First-principles data

We ran r2SCAN+DMFT on the frontier bands at 600 K, paramagnetic on CaTi2O4 (Cmcm) (bands: r2scan, kelvin: 600) and found that its PM-phase gap of the frontier-band model within DMFT is 1.9 eV and its long-lived μ_loc (DMFT, frontier bands) is 1 μ_B.
We ran r2SCAN+DMFT on the frontier bands at 600 K, paramagnetic on O3-NaTiO2 (bands: r2scan, kelvin: 600) and found that its PM-phase gap of the frontier-band model within DMFT is 2.3 eV, its long-lived μ_loc (DMFT, frontier bands) is 1 μ_B and its single-axis instantaneous local moment (frontier-band DMFT) is 1 μ_B.